Calculated properties

| Formula | Space group | System | Method | Remark | Result |
|---|---|---|---|---|---|
| BiCl3 | - | ultrathin sheet | PBEsol | - | ionization potential 7.7 eV |
| ordered Ti0.5Zr0.5N | P-6m2 | - | LAK | - | atomic volume 11 A^3/atom |
| ZnLiPO4 | I-4 | -2% uniaxial strain along [001] | PBEsol | - | average strain perpendicular to the loading direction 0.869 % |
| InGaAl2O6 | R3 | - | PBEsol | without LO-TO splitting | ω_max(Γ) 685 cm⁻¹ |